Calculated properties

HSE06 on r2SCAN geometries run on an extra Rh atom in amorphous GeSe2, charge -1, Fermi level at mid-gap, mean over cells' lowest sites (remark: not checked against measurements; a learned potential made the glass; the guest binds to a flaw of the glass in some cells) finished: solution energy (against a free Rh atom) = -5.34 eV
HSE06-D3(BJ)//r2SCAN+rVV10 run on (110) MgF2 surface, ligand transfer F* + AlCl(CH3)2 → Cl* + AlF(CH3)2, which hands Cl to a top Mg atom (originally bonded to 5 F), A = 1.58 nm² per surface cell (remark: not checked against measurements) finished: energy of the most strongly bound state found (relative to the separated reactants) = -2.16 eV
HSE06 run on beta-Ga2O3, complex formed by C replacing O and Fe replacing Ga, charge +1, spin 2, on the Ga site with 6 O at a mean 2.00 Å and the O site with 3 Ga at a mean 1.87 Å, about Cs symmetry, nucleus: Fe with 5 O at 1.93 to 2.10 Å and 1 C at 2.09 Å, part of the defect and with the most spin (remark: transition-metal guests' couplings missed their lab check; may be spin-contaminated; the orbital term is left out, and may be large) finished: isotropic ⁵⁷Fe hyperfine coupling a = -27.8 MHz, axial ⁵⁷Fe hyperfine coupling b (A∥ = a + 2b) = -2.51 MHz
PBEsol (partly with r2SCAN force constants) + T-matrix and Boltzmann transport run on InAs, Br replacing As, N_defect = 1e20 cm^-3, charge state +2, free-carrier scattering omitted (remark: the same calculation in r2SCAN missed its lab check on dopants that give free carriers; the defect's scattering is probably a little low; the host's gap nearly or wholly closes in this functional) finished: mean phonon-defect scattering rate from the force-constant change alone (0.5 THz) = 0.20 ns⁻¹, mean phonon-defect scattering rate from the force-constant change alone (1 THz) = 9.6 ns⁻¹, mean phonon-defect scattering rate from the force-constant change alone (1.5 THz) = 44 ns⁻¹, mean phonon-defect scattering rate from the force-constant change alone (2 THz) = 27 ns⁻¹
r2SCAN ΔSCF on r2SCAN+rVV10 geometries run on Ru(0001), with a quarter layer of O in hcp hollows (2×2), C atom (in a molecule with no bond to the surface; bonded to 3 H and Si; 3.2 Å above the adsorbate-free surface's top heavy atom; one of 2 alike) of intact adsorbed SiMe3(OMe), coverage 0.99 per nm² (remark: not checked against measurements; the hole is probably overscreened in this small cell) finished: core-level C 1s binding-energy shift (relative to C bonded to 3 H and Si in gaseous SiMe3(OMe), after adding the adsorbate-free surface's work function) = -0.08 eV, final-state (screening) part of the C 1s shift (relative to C bonded to 3 H and Si in gaseous SiMe3(OMe), after adding the adsorbate-free surface's work function) = -1.29 eV
r2SCAN with HSE06 band edges + a polaron self-interaction correction run on ordered Hf0.5Zr0.5O2 (P21), Br replacing O, ordered alloy, Wyckoff position 2a, neighbors: 2 Zr + 1 Hf + 1 O, mean distance 2.21 Å (remark: this method missed its lab check on levels) finished: zero phonon line (hole capture at charge 0) = 4.75 eV, relaxation energy (hole capture at charge 0) = 0.67 eV, mean phonon energy (hole capture at charge 0) = 68 meV, lower bound on the Huang Rhys factor (hole capture at charge 0) = 9.8, classical barrier to nonradiative capture (hole capture at charge 0) = 6.18 eV, emission width at 300 K (hole capture at charge 0) = 0.54 eV
rev-vdW-DF2//r2SCAN+rVV10 run on CF4 on hydroxylated wurtzite-phase ZnO(0001) carrying 5.6 μ-OH groups per nm², adsorbed without dissociation, 0.92/nm² (remark: not checked against measurements; the slab has an unscreened polarization field) finished: adsorption energy (negative if bound) = -0.17 eV
RPBE ΔSCF on r2SCAN+rVV10 geometries run on bare Ta(110) surface, surface Ta atom (bonded to H and 10 Ta, and to P of the adsorbate; 0.1 Å above the adsorbate-free surface's top heavy atom; Ta-Ta 2.78 to 3.55 Å, Ta-adsorbate P 2.43 Å; one of 2 alike) beside reacted PH3 (split into P (on Ta) and 3 × H (on Ta)), adsorbate coverage of 0.81 per nm² (remark: its lab check passed, but had no case like this; other products may be lower) finished: core-level Ta 4f7/2 binding energy (from the Fermi level, calibrated to one measured line) = 21.91 eV, core-level Ta 4f7/2 binding-energy shift (relative to the substrate's own line) = 0.34 eV
r2SCAN molecular dynamics run on (-111) facet of monoclinic ZrO2, bare before replacement of O by 2 Br at 5.3 nm⁻², recoil ejection of ZrBr2 from the surface, single-trajectory MD, 12.04 eV recoil of the whole ZrBr2 group along the outward surface normal, 2 Zr-O and 2 Zr-Br bonds to the surface, Zr 1.93 Å below the highest atom, 1.33 nm² cell, 0 K (remark: may be off, as the trajectory didn't conserve energy well) finished: gain in potential energy (at 167.42 fs) = 6.22 eV, gain in potential energy (at 202.58 fs) = 5.74 eV, gain in potential energy (at 245.78 fs) = 6.29 eV, gain in potential energy (at 292.1 fs) = 5.99 eV
HSE06 ΔSCF on r2SCAN geometries run on In-Ga-Zn oxide (amorphous, 1:4:1 metal atomic ratio), Zn atom (neighbours O at 1.91, 2.23 and 2.26 Å; H at 1.73 Å; nearest metal Ga at 2.91 Å; 1.73 Å from the defect) at an O vacancy holding two H (charge 0; as two H on metals; the missing O was bonded to 1 In, 1 Ga and 1 Zn; nearest metals Zn at 2.1 Å, Ga at 2.2 Å, In at 2.6 Å, Ga at 2.8 Å and Zn at 3.1 Å) (remark: not checked against measurements; a learned potential made the glass) finished: core-level Zn 2p binding-energy shift (relative to its element's mean in the defect-free film) = 0.52 eV
r2SCAN+rVV10//rev-vdW-DF2 run on sublimation In2(tBu)4(C2H6NO)2(s) → In2(tBu)4(C2H6NO)2(g) (C2H6NO has SMILES CN(C)[O-]), molecular solid, P-1, 2 f.u. per primitive cell, assumed isostructural with the gallium analogue (remark: the same calculation in rev-vdW-DF2 missed its lab check on differences between like compounds; the real compound may be bridged, and far less volatile) finished: static sublimation energy (no vibrations) = 149.8 kJ/mol, sublimation enthalpy at 298 K (estimated as the static energy minus 2RT) = 144.8 kJ/mol
DD-PBE0 on HSE06 geometries run on baddeleyite-type HfO2, complex formed by Sr replacing Hf and Zr replacing Hf, charge -1, spin 1/2, about C1 symmetry, nucleus: Hf with 7 O at 1.97 to 2.28 Å, 2.1 Å from the atom with the most spin finished: net spin on the atom (in its Voronoi cell) = -0.012 electrons